Simulation summary

amorphous In-Ga mixed oxide with a molar In-to-Ga ratio of 1:2, O atom (bonded to 4 Ga at 1.88 to 2.08 Å), quenched sample no. 3, free of defects | LAK on r²SCAN geometries (remark: such values missed their lab check; a learned potential made the glass) | quadrupole coupling C_Q of ¹⁷O: -2.83 MHz
amorphous Ga-Zn oxide (Ga:Zn = 5:1), O atom (bonded to 3 Ga at 1.88 to 2.01 Å), defect-free, quenched sample 4 | LAK on r²SCAN geometries (remark: such values missed their lab check; a learned potential made the glass) | quadrupole coupling C_Q of ¹⁷O: 5.54 MHz
amorphous Ga-Zn mixed oxide with a molar Ga-to-Zn ratio of 2:1, O atom (bonded to 1 Ga and 2 Zn; to 2 Ga and 2 Zn without the defect; 2.51 Å from the defect) at an O vacancy with one H 3.0 Å away (charge -1; as H on metal; the missing O was bonded to 2 Ga and 2 Zn; the metals nearest to the vacant site are Ga at 1.1 Å, Ga at 1.7 Å, Zn at 2.5 Å, Ga at 3.2 Å and Zn at 3.4 Å) | r²SCAN (remark: such values missed their lab check; a learned potential made the glass; metals trap two of the electrons; includes a lasting rearrangement of the glass) | quadrupole coupling C_Q of ¹⁷O: 4.46 MHz | field-gradient asymmetry η: 0.88
amorphous phase of In-Ga-Zn-O with 10:1:1 cation stoichiometry, O atom (bonded to 3 In; 2.26 Å from the defect) at an O vacancy holding two H (charge +2; as one H on metal and a hydroxyl; the missing O was bonded to 2 In and 1 Ga; nearest metals Ga at 1.8 Å, In at 2.0 Å, In at 2.3 Å, In at 3.2 Å and In at 3.5 Å) | r²SCAN (remark: such values missed their lab check; a learned potential made the glass) | quadrupole coupling C_Q of ¹⁷O: 4.03 MHz | field-gradient asymmetry η: 0.84
amorphous In-Zn mixed oxide with a molar In-to-Zn ratio of 2:1, O atom (bonded to 2 In and 1 Zn; 3.17 Å from the defect) at interstitial H (charge -1; as H on metal; nearest metals Zn at 1.7 Å, In at 2.1 Å, In at 3.0 Å, Zn at 3.3 Å and In at 3.9 Å) | r²SCAN (remark: such values missed their lab check; a learned potential made the glass; usually not the lowest form at this charge) | quadrupole coupling C_Q of ¹⁷O: 5.45 MHz | field-gradient asymmetry η: 0.23
amorphous Ga-Zn mixed oxide with a molar Ga-to-Zn ratio of 1:1, O atom (bonded to 2 Ga and 1 Zn; 2.74 Å from the defect) at interstitial H (charge -1; as H on metal; nearest metals Zn at 1.6 Å, Zn at 1.7 Å, Ga at 3.2 Å, Ga at 3.2 Å and Ga at 3.5 Å) | LAK on r²SCAN geometries (remark: such values missed their lab check; a learned potential made the glass; usually not the lowest form at this charge; includes a lasting rearrangement of the glass) | quadrupole coupling C_Q of ¹⁷O: 5.06 MHz
amorphous Ga-Zn mixed oxide with a molar Ga-to-Zn ratio of 1:2, O atom (bonded to 2 Ga and 1 Zn at 1.80 to 2.07 Å), quenched sample no. 3, free of defects | LAK on r²SCAN geometries (remark: such values missed their lab check; a learned potential made the glass) | quadrupole coupling C_Q of ¹⁷O: 4.46 MHz
amorphous phase of In-Ga-Zn-O with 1:2:1 cation stoichiometry, O atom (bonded to 2 In and 2 Ga; 3.42 Å from the defect) at an O vacancy (charge +2; the missing O was bonded to 1 In, 1 Ga and 2 Zn; nearest metals Ga at 2.5 Å, In at 2.6 Å, Zn at 2.6 Å, Zn at 3.4 Å and Ga at 3.5 Å) | HSE06 on r²SCAN geometries (remark: such values missed their lab check; a learned potential made the glass; the sign means little, as η is near 1) | quadrupole coupling C_Q of ¹⁷O: 2.18 MHz
amorphous In-Ga-Zn oxide (In:Ga:Zn = 3:2:1), O atom (bonded to 2 In and 1 Ga; 3.35 Å from the defect) at an O vacancy holding one H (charge +1; as H on metal; the missing O was bonded to 1 In and 2 Ga; nearest metals Ga at 1.7 Å, Ga at 2.1 Å, In at 2.5 Å, Ga at 3.0 Å and Zn at 3.6 Å) | HSE06 on r²SCAN geometries (remark: such values missed their lab check; a learned potential made the glass) | quadrupole coupling C_Q of ¹⁷O: 5.98 MHz
amorphous In-Ga-Zn oxide (In:Ga:Zn = 1:4:1), O atom (bonded to 1 In, 2 Ga and 1 Zn at 1.84 to 2.23 Å), defect-free, quenched sample 4 | r²SCAN with semicore states (remark: such values missed their lab check; a learned potential made the glass) | quadrupole coupling C_Q of ¹⁷O: 2.46 MHz
amorphous In-Ga mixed oxide with a molar In-to-Ga ratio of 1:5, O atom (bonded to 1 In and 2 Ga at 1.81 to 2.15 Å), quenched sample no. 6, free of defects | LAK on r²SCAN geometries (remark: such values missed their lab check; a learned potential made the glass) | quadrupole coupling C_Q of ¹⁷O: 4.00 MHz
amorphous In-Ga mixed oxide with a molar In-to-Ga ratio of 1:1, O atom (bonded to 2 In and 2 Ga; 3.98 Å from the defect) at interstitial H (charge -1; as a hydroxyl; nearest metals Ga at 2.3 Å, In at 2.6 Å, In at 2.7 Å, Ga at 2.7 Å and Ga at 2.7 Å) | LAK on r²SCAN geometries (remark: such values missed their lab check; a learned potential made the glass; metals trap two of the electrons, and in HSE06 such forms are almost never as stable as charge +1; includes a lasting rearrangement of the glass) | quadrupole coupling C_Q of ¹⁷O: -1.74 MHz
amorphous In-Zn mixed oxide with a molar In-to-Zn ratio of 1:1, O atom (bonded to 2 In and 2 Zn; 2.61 Å from the defect) at an O vacancy with one H 3.4 Å away (charge -1; as H on metal; the missing O was bonded to 3 In and 1 Zn; the metals nearest to the vacant site are Zn at 1.6 Å, In at 1.9 Å, In at 1.9 Å, In at 2.8 Å and In at 3.4 Å) | r²SCAN (remark: such values missed their lab check; a learned potential made the glass; it may ionize in a larger cell; metals trap two of the electrons, and in HSE06 such forms are almost never as stable as charge +1; the sign means little, as η is near 1) | quadrupole coupling C_Q of ¹⁷O: -2.95 MHz | field-gradient asymmetry η: 0.97
amorphous In-Zn oxide (In:Zn = 1:5), O atom (bonded to 1 In and 3 Zn; 2.88 Å from the defect) at an O vacancy holding one H (charge -1; as H on metal; the missing O was bonded to 2 In and 2 Zn; nearest metals Zn at 1.8 Å, In at 2.3 Å, In at 2.4 Å, Zn at 2.7 Å and Zn at 3.6 Å) | r²SCAN (remark: such values missed their lab check; a learned potential made the glass; it may ionize in a larger cell; metals trap two of the electrons, and in HSE06 such forms are almost never as stable as charge +1) | quadrupole coupling C_Q of ¹⁷O: 1.86 MHz | field-gradient asymmetry η: 0.63
amorphous In-Ga mixed oxide with a molar In-to-Ga ratio of 3:1, O atom (bonded to 3 In and 1 Ga; 2.60 Å from the defect) at an O vacancy holding one H (charge -1; as H on metal; the missing O was bonded to 3 In and 1 Ga; nearest metals Ga at 1.7 Å, In at 1.9 Å, In at 2.4 Å, In at 2.5 Å and In at 3.6 Å) | r²SCAN (remark: such values missed their lab check; a learned potential made the glass; it may ionize in a larger cell; metals trap two of the electrons, and in HSE06 such forms are almost never as stable as charge +1) | quadrupole coupling C_Q of ¹⁷O: 1.85 MHz | field-gradient asymmetry η: 0.88
amorphous In-Zn mixed oxide with a molar In-to-Zn ratio of 5:1, O atom (bonded to 4 In; 3.42 Å from the defect) at an O vacancy with one H 3.7 Å away (charge -1; as H on metal; the missing O was bonded to 3 In; the metals nearest to the vacant site are In at 1.9 Å, In at 2.0 Å, In at 2.4 Å, In at 2.7 Å and Zn at 4.0 Å) | HSE06 on r²SCAN geometries (remark: such values missed their lab check; a learned potential made the glass; the structure isn't a minimum in HSE06; it may ionize in a larger cell; metals trap two of the electrons, and in HSE06 such forms are almost never as stable as charge +1) | quadrupole coupling C_Q of ¹⁷O: 1.40 MHz
amorphous In-Zn mixed oxide with a molar In-to-Zn ratio of 1:2, O atom (bonded to 3 In and 1 Zn; 2.94 Å from the defect) at an O vacancy (charge 0; the missing O was bonded to 5 Zn; nearest metals Zn at 1.7 Å, Zn at 1.8 Å, Zn at 2.0 Å, Zn at 2.1 Å and Zn at 2.5 Å) | r²SCAN (remark: such values missed their lab check; a learned potential made the glass; it may ionize in a larger cell) | quadrupole coupling C_Q of ¹⁷O: 2.53 MHz | field-gradient asymmetry η: 0.29
amorphous InGaZnO4 of low density (4.75 g/cm³), O atom (bonded to 2 Ga and 1 Zn; 3.58 Å from the defect) at interstitial H (charge +1; as a hydroxyl; nearest metals Ga at 2.4 Å, Zn at 2.6 Å, In at 2.7 Å, Ga at 3.2 Å and Zn at 3.3 Å) | r²SCAN (remark: such values missed their lab check; a learned potential made the glass; includes a lasting rearrangement of the glass; the sign means little, as η is near 1) | quadrupole coupling C_Q of ¹⁷O: 4.50 MHz | field-gradient asymmetry η: 0.91
amorphous phase of In-Ga-Zn-O with 1:1:4 cation stoichiometry, O atom (bonded to 2 Ga and 1 Zn; 3.15 Å from the defect) at interstitial H (charge -1; as a hydroxyl; nearest metals Zn at 2.3 Å, Zn at 2.7 Å, Zn at 2.7 Å, Ga at 2.8 Å and In at 2.8 Å) | r²SCAN (remark: such values missed their lab check; a learned potential made the glass; metals trap two of the electrons, and in HSE06 such forms are almost never as stable as charge +1; includes a lasting rearrangement of the glass) | quadrupole coupling C_Q of ¹⁷O: 4.40 MHz | field-gradient asymmetry η: 0.37
amorphous phase of In-Ga-Zn-O with 3:1:2 cation stoichiometry, O atom (bonded to 3 In and 1 Zn; to 2 In and 1 Zn without the defect; 2.50 Å from the defect) at interstitial H (charge -1; as H on metal; nearest metals In at 1.9 Å, In at 2.0 Å, Zn at 2.3 Å, Zn at 2.8 Å and In at 3.2 Å) | LAK on r²SCAN geometries (remark: such values missed their lab check; a learned potential made the glass; usually not the lowest form at this charge) | quadrupole coupling C_Q of ¹⁷O: 3.04 MHz
amorphous In-Ga mixed oxide with a molar In-to-Ga ratio of 2:1, O atom (neighbours Ga at 1.97 Å (which has 4 O), In at 2.17 Å (5 O), In at 2.22 Å (6 O), In at 2.24 Å (5 O); 2.65 Å from the defect) at an O vacancy (charge 0; the missing O was bonded to 4 In; nearest metals In at 1.8 Å, In at 1.9 Å, In at 2.4 Å, In at 2.5 Å and Ga at 3.5 Å) | HSE06 on r²SCAN geometries (remark: such values missed their lab check; a learned potential made the glass) | quadrupole coupling C_Q of ¹⁷O: 1.68 MHz | field-gradient asymmetry η: 0.44
amorphous Ga-Zn oxide (Ga:Zn = 1:5), O atom (bonded to 4 Zn; 3.01 Å from the defect) at interstitial H (charge -1; as H on metal; nearest metals Zn at 1.6 Å, Zn at 1.7 Å, Zn at 2.5 Å, Zn at 3.0 Å and Ga at 3.0 Å) | HSE06 on r²SCAN geometries (remark: such values missed their lab check; a learned potential made the glass; usually not the lowest form at this charge; includes a lasting rearrangement of the glass) | quadrupole coupling C_Q of ¹⁷O: 2.40 MHz
amorphous phase of In-Ga-Zn-O with 2:1:3 cation stoichiometry, O atom (bonded to 3 In and 1 Zn; 3.28 Å from the defect) at interstitial H (charge +1; as a hydroxyl; nearest metals Zn at 2.4 Å, Zn at 2.4 Å, In at 2.5 Å, In at 2.6 Å and In at 2.7 Å) | r²SCAN (remark: such values missed their lab check; a learned potential made the glass) | quadrupole coupling C_Q of ¹⁷O: 1.12 MHz | field-gradient asymmetry η: 0.74
amorphous phase of In-Ga-Zn-O with 1:1:2 cation stoichiometry, O atom (bonded to 1 In, 1 Ga and 1 Zn; 1.57 Å from the defect) at interstitial H (charge +1; as a hydroxyl; nearest metals Ga at 2.5 Å, Zn at 2.6 Å, Ga at 2.7 Å, In at 2.7 Å and In at 2.8 Å) | LAK on r²SCAN geometries (remark: such values missed their lab check; a learned potential made the glass; includes a lasting rearrangement of the glass; the sign means little, as η is near 1) | quadrupole coupling C_Q of ¹⁷O: 2.83 MHz
amorphous Ga2O3, O atom (bonded to 3 Ga; 3.77 Å from the defect) at an O vacancy holding two H (charge +2; as one H on metal and a hydroxyl; the missing O was bonded to 3 Ga; nearest metals Ga at 1.8 Å, Ga at 1.8 Å, Ga at 2.3 Å, Ga at 2.9 Å and Ga at 3.3 Å) | r²SCAN (remark: such values missed their lab check; a learned potential made the glass) | quadrupole coupling C_Q of ¹⁷O: 4.66 MHz | field-gradient asymmetry η: 0.63
amorphous In-Ga-Zn oxide (In:Ga:Zn = 5:1:6), O atom (bonded to 2 In and 2 Zn; 3.03 Å from the defect) at an O vacancy (charge 0; the missing O was bonded to 4 Zn; nearest metals Zn at 1.5 Å, Zn at 1.6 Å, Zn at 1.7 Å, Zn at 2.9 Å and Zn at 3.2 Å) | HSE06 on r²SCAN geometries (remark: such values missed their lab check; a learned potential made the glass) | quadrupole coupling C_Q of ¹⁷O: 3.97 MHz
amorphous In-Ga-Zn oxide (In:Ga:Zn = 2:3:1), O atom (bonded to 1 In, 2 Ga and 1 Zn; 2.73 Å from the defect) at an O vacancy holding two H (charge +2; as one H on metal and a hydroxyl; the missing O was bonded to 1 In and 2 Ga; nearest metals Ga at 1.9 Å, In at 1.9 Å, Ga at 3.1 Å, Ga at 3.2 Å and Ga at 3.6 Å) | LAK on r²SCAN geometries (remark: such values missed their lab check; a learned potential made the glass; includes a lasting rearrangement of the glass) | quadrupole coupling C_Q of ¹⁷O: 2.40 MHz
amorphous In-Zn mixed oxide with a molar In-to-Zn ratio of 1:3, O atom (bonded to 1 In and 2 Zn; 2.95 Å from the defect) at an O vacancy holding one H (charge +1; as H on metal; the missing O was bonded to 1 In and 3 Zn; nearest metals Zn at 2.0 Å, Zn at 2.1 Å, In at 2.4 Å, Zn at 2.8 Å and Zn at 3.4 Å) | r²SCAN (remark: such values missed their lab check; a learned potential made the glass; the sign means little, as η is near 1) | quadrupole coupling C_Q of ¹⁷O: -3.70 MHz | field-gradient asymmetry η: 0.99